{"formula": "ZnCl2", "sg": "P-3m1, trigonal", "xc": "HSE06", "calculated least direct gap [eV]": 5.98}
{"formula": "AgCuCdSiTe4", "sg": "I-4, tetragonal", "xc": "HSE06+D3", "calculated least direct gap [eV]": 1.32, "calculated band gap with spin-orbit coupling [eV]": 1.09, "density [g/cm³]": 6.04, "energy above competing phases [meV/atom]": 10}
{"formula": "PdIn2", "sg": "Im-3m, cubic", "xc": "r2SCAN", "density [g/cm³]": 8.92, "energy above competing phases [meV/atom]": 60, "cohesive energy [eV/atom]": 3.40, "states at Fermi level [per eV per atom]": 0.25}
{"formula": "YFe3Si2", "sg": "P6/mmm, hexagonal", "case": "(20-21) face", "xc": "r2SCAN", "work function [eV]": 3.75}